Simulation summary

Task: estimate the ωB97X-D3(BJ) result for gaseous Mo((CH3)3CN)2ClI.
Answer: net dipole moment 4.97 D